Calculated properties

ionizing collision of an electron with a free PtCl molecule yielding Pt + Cl⁺ + 2e by B2GP-PLYP-D3(BJ)//ωB97X-D3(BJ) (remark: not checked against measurements; a ground state's spin is unsure) → thermochemical onset at 0 K 16.14 eV
amorphous SiO2 with 4.1 OH per nm², reaction O-H* + HfCl4 → O-HfCl3* + HCl at a full inhibitor layer of benzotriazole (bound by benzotriazole + OH* → C6H4N3* + H2O; 2.1 per nm²), less one molecule per cell,, 1.45 nm² cell, gas at 10 Pa by transition-state theory on r2SCAN+rVV10 (remark: not checked against measurements; one patch of a glass that a learned potential made; the reference layer relaxed to a lower form; the slab has a lower form; with estimated vibrations) → Arrhenius Ea of the reaction from the adsorbed state at 250 °C 1.20 eV, log10 of the first-order pre-exponential factor for reaction of the adsorbed species in s⁻¹ at 250 °C 13.1, log10 of the surface reaction rate constant relative to the adsorbed state, k in s⁻¹, T = 250 °C 1.5, log10 of the backward rate constant (s⁻¹) at 250 °C 11.6, log10 of the reactive sticking probability at 250 °C -1.7
bulk NiCl2 (R-3m), etch reaction NiCl2(s) + H(Me2amd)(g) → NiCl(Me2amd)(g) + HCl(g) (Me2amd = N,N'-dimethylacetamidinate) by ωB97M-V//r2SCAN+rVV10 (remark: only r2SCAN+rVV10 has a lab check's verdict) → overall energy of reaction per atom etched 2.74 eV
amorphous InGaZnO4 with 6.9 OH groups/nm², C atom (in C3H9Si; bonded to 3 H and Si; one of 3 alike) of the adsorbed product of the step O-H* + SiMe3(NMe2) → O-SiMe3* + HNMe2, adsorption density 0.86 nm⁻² by HSE06 ΔSCF on r2SCAN+rVV10 geometries (remark: not checked against measurements; one small patch, and a learned potential made the glass; the surface is metastable, as it has a lower form; the product may have lower forms) → C 1s CLS (reference: C bonded to 3 H and 1 Si in gaseous TMSDMA) -0.86 eV
H2S adsorbed on a clean amorphous Al2O3 surface, coverage 0.90 per nm², reacted: split into SH (on Al) and H (on O), 1 S-H bond opened by r2SCAN+rVV10 (remark: not checked against measurements; one small patch, and a learned potential made the glass; other products may be lower) → reactive adsorption energy from the gas (negative if exothermic) -1.78 eV
GaCl3 adsorption complex on hydroxylated wz-ZnO(10-10) (3.0 terminal OH/nm², 3.0 bridging OH/nm², 3.0 H2O/nm²), associative (non-dissociative) adsorption at 0.75 nm⁻² by RPBE-D3//r2SCAN+rVV10 (remark: not checked against measurements; counts from the monomer, though the vapour can be largely dimers; a bond of the surface opens) → Ead (negative values indicate attraction to the surface) -1.80 eV
Ru (P63/mmc), free-standing (11-20) nanofilm (thickness 0.68 nm), 5 ML, T = 300 K, I ∥ [0001], atomic-sphere projection by r2SCAN (remark: magnetic here, unlike the bulk, perhaps spuriously; functionals differ widely on its moments) → relative contribution of atomic layer 1 from the top to the ballistic conductance 22.7 %, relative contribution of atomic layer 2 from the top to the ballistic conductance 18.0 %, relative contribution of atomic layer 3 from the top to the ballistic conductance 18.6 %
the reaction CN* → C* + N* on Rh(111) by rev-vdW-DF2 (remark: not checked against measurements) → ΔrE for separately adsorbed species -0.47 eV
bare copper(111), reaction MoO2Cl2 → MoO2Cl* + Cl* at a full inhibitor layer of acetic acid (bound by AcOH → C2H3O2* + ½ H2; 6.7 per nm²), surface cell area 1.48 nm² by r2SCAN+rVV10 (remark: not checked against measurements; from a constrained structure, not a true saddle; the inhibitors move aside, over an unknown barrier; the top may be a constrained point on the way into the layer) → transition-state energy relative to the separated reactants -0.05 eV, change in transition-state energy on inhibition, inhibited minus uninhibited, most favourable site on each surface 1.31 eV
gas-phase dissociation Te(OH)(OMe)⁻ → Te(OMe)⁻ + OH by ωB97M-V//ωB97X-D3(BJ) (remark: not checked against measurements) → dissociation energy (T = 0 K) 2.04 eV
anatase TiO2 co-doped with 1 Ga and 1 Ta on Ti sites per 8 formula units, space group P-42m, lowest-energy configuration sampled, fully relaxed at zero pressure by r2SCAN+rVV10 (remark: not checked against measurements) → largest deviation of O from its ideal lattice site 0.05 angstrom
bare monoclinic WO3(001), ordered monolayer of the carboxylic acid C9H18O2 (R-COOH → RCOO* + H*, R = octyl, H* on a surface anion), 1.84 molecules per nm², 1 per cell by optB88-vdW on rev-vdW-DF2 geometries (remark: not checked against measurements; protons moved, so the layer isn't quite the equation's product) → reaction energy per molecule relative to the uncoated surface and gas-phase molecules (negative = favorable) -2.13 eV
amorphous 3:1:2 indium-gallium-zinc oxide, Ga atom (neighbours O at 1.85, 1.89, 1.92, 2.06 and 2.30 Å; nearest metal Zn at 3.05 Å; 2.83 Å from the defect) at interstitial H (charge +1; as a hydroxyl; nearest metals Zn at 2.5 Å, In at 2.7 Å, Ga at 2.8 Å, Ga at 3.0 Å and In at 3.1 Å) by LAK on r2SCAN geometries (remark: such values missed their lab check; a learned potential made the glass; the structure isn't a minimum in HSE06) → C_Q (e²qQ/h) of ⁷¹Ga -26.9 MHz, ηQ 0.62
ordered Ge0.25Si0.75 (P-4m2), Cr_Si, ordered alloy, host site 2g (neighbors: 2 × Si, 2 × Ge, ⟨d⟩ = 2.38 Å) by DD-RSH-CAM (remark: this method missed its lab check on levels) → spectral width of the emission at T = 300 K (h⁺ capture, initial q = -1) 0.21 eV
zircon-type HfSiO4, chlorine–vacancy pair moving on the oxygen sublattice, path: the lowest for long-range travel, charge +3 by r2SCAN (remark: a rival form or path lies close; not checked against measurements) → ΔP_min, lowest principal value of the transition-state elastic dipole tensor less the orientational average of the ground-state one (P > 0 for expansion) -11.3 eV, intermediate principal value of the saddle-point elastic dipole tensor relative to the orientation-averaged ground state (positive = expansive) 7.8 eV, highest principal value of the activation elastic dipole tensor (saddle point minus orientation-averaged ground state, positive for expansion) 17.7 eV
amorphous In-Ga-Zn oxide (In:Ga:Zn = 3:2:1), In atom (bonded to 5 O; 3.48 Å from the defect) at interstitial H (charge -1; as H on metal; nearest metals Ga at 1.6 Å, In at 2.5 Å, In at 2.7 Å, Ga at 3.2 Å and Ga at 3.3 Å) by LAK on r2SCAN geometries (remark: such values missed their lab check, which had only other elements; a learned potential made the glass; usually not the lowest form at this charge; includes a lasting rearrangement of the glass) → ¹¹⁵In quadrupolar coupling constant C_Q -186 MHz
Si dangling bond with two Si and one O back bonds near the Si(001)/SiO2 interface, distance from interface 1 into the Si: 1.3 Å by HSE06 (remark: one site in one model; this method failed its lab check) → unrelaxed charge transition level (+1 → 0, initial-state geometry) with respect to the valence band top of Si 0.76 eV, relaxation energy after the vertical transition from charge +1 to 0 0.48 eV, unrelaxed charge transition level (0 → +1, initial-state geometry) with respect to the valence band top of Si -0.14 eV, relaxation energy after the vertical transition from charge 0 to +1 0.42 eV, total mass-weighted displacement, +1/0 3.0 amu^½ Å
amorphous 10:1:1 indium-gallium-zinc oxide, O atom (bonded to 3 In and 1 Ga at 1.85 to 2.42 Å), undefected host, quenched structure no. 4 by r2SCAN (remark: such values missed their lab check; a learned potential made the glass) → ¹⁷O C_Q -2.36 MHz, ηQ 0.70
hydroxylated monoclinic HfO2(-111), with 2.3 terminal OH and 2.3 bridging OH per nm², N atom (in C10H24MoN3; bonded to C and Mo, and to Hf of the surface) of the adsorbed product of the step O-H* + Mo(NtBu)2(NMe2)2 → O-Mo(NtBu)2(NMe2)* + HNMe2, coverage 0.76 per nm² by r2SCAN ΔSCF on r2SCAN+rVV10 geometries (remark: not checked against measurements; the product may have lower forms) → core-level N 1s binding-energy shift (relative to N bonded to C and Mo in gaseous Mo(NtBu)2(NMe2)2) -0.16 eV, initial-state part of the N 1s shift (relative to N bonded to C and Mo in gaseous Mo(NtBu)2(NMe2)2) 0.85 eV, final-state (screening) part of the N 1s shift (relative to N bonded to C and Mo in gaseous Mo(NtBu)2(NMe2)2) -1.01 eV
dissociative attachment process e + GeF2(NH2) → F⁻ + GeF(NH2) in the gas phase by r2SCAN-D4//ωB97X-D3(BJ) (remark: not checked against measurements) → thermochemical onset at 0 K 0.03 eV
Ruddlesden-Popper Sr3Ti2O7 with 1 La_Sr + 1 Al_Ti in a supercell of 2 formula units, lowest arrangement found, stress-free, space group Pm, the ideal Ruddlesden-Popper cell's axes a ≤ b, single domain at 0 K and fixed strain by PBEsol (remark: the same calculation in r2SCAN+rVV10 missed its lab check; functionals disagree on whether it's polar; the cell is polar, so this may be a frozen ferroelectric's response) → minimum eigenvalue of the total (electronic + ionic) dielectric tensor 31.4, second-largest principal static dielectric constant 67.9, largest principal zero-frequency dielectric constant 81.7
the reaction CH3CH2CH3* → CH3CH2CH2* + H* on Ni(111) by RPBE//rev-vdW-DF2 → TS energy vs. gas-phase reactant 1.31 eV
free pair of neutral phosphorus and iron atoms, lowest-energy spin-unrestricted solution found by scalar-relativistic r2SCAN → 2M_S at R = 0.2 Å 1, 2M_S at R = 0.25 Å 1, 2M_S at R = 0.3 Å 1, 2M_S at R = 0.35 Å 1, 2M_S at R = 0.4 Å 1, 2M_S at R = 0.45 Å 3
CoSi2 (Fm-3m), Au_Co by RPBE on r2SCAN geometries (remark: not checked against measurements) → defect formation energy of dissolved Au, chemical potentials fixed by bulk Au and bulk Co 1.86 eV